Computed values

GaAl₄Sb₅ in Imm2, No. 44, Ga-site Zn / the study of a defect (r2SCAN, against HSE06's band edges) / defect's formation energy in mid-gap, under the growth that favours it: -0.20 eV
InGa3As4 in P-43m / r2SCAN+rVV10 / magnetic moment: 0.0 μB/atom
Ca₅Pt₂ in C2/c, No. 15 / DFT-r2SCAN / volume: 29 Å³/atom
Cu2ScO4 in C2/c, neutral O vacancy / DFT-r2SCAN / change of the net moment by a vacancy: 0.00 μB